Simulation summary

formula & symmetry & case & method & defect formation energy with E$_F$ halfway between the VBM and CBM [eV] \\
\hline
Cu2ZnSiS4 & Pmn21 & Cu vacancy, in the growth that favours it most & r2SCAN with HSE06 band edges & -0.32 \\
Ag$_2$ZnIn$_2$S$_5$ & No. 8 & substitutional Mg on the In site (Mg$_\text{In}$), Wyckoff position 2a at (0.81, 0, 0.8), chemical potentials most favourable to the defect & r2SCAN with HSE06 band edges & -0.02 \\